First-principles data

Formula; Symmetry; Method; Calculated direct band gap [eV]
tetragonal CaCrHO2; No. 136; r²SCAN+rVV10; 0.91
cubic Cs2Al2S3Br2; No. 215; GGA-PBE; 3.20
monoclinic RbClO4; No. 11; HSE; 7.83
SrCoO2; P3121; r²SCAN+U; 1.91